Simulation summary

Pt2NiGa (space group I4/mmm, no. 139) / PBEsol / bulk modulus: 232 GPa
BaCaHg2Ge2 (space group P-3m1), 1 + 1 superlattice / PET-MAD-S 1.6 (machine-learned potential) / bulk modulus: 46 GPa
TaNb2Mo3 (space group Cmmm, no. 65) / PET-OMat-S (machine-learned potential) / bulk modulus: 215 GPa
CoIn2 (space group I4/mcm, no. 140) / MACE-MPA-0 (machine-learned potential) / bulk modulus: 72 GPa